rev-vdW-DF2 run on interstitial N in the subsurface of Al-terminated Al₃Ta(110), adsorbate density 4.3 N nm⁻² (3/cell), lowest-energy position of the weakest-bound atom for depths from 2.15 to 5 Å, remaining adsorbates on the surface (remark: this method missed its lab check on pure metals) finished: ΔE vs. N(ads) = 1.06 eV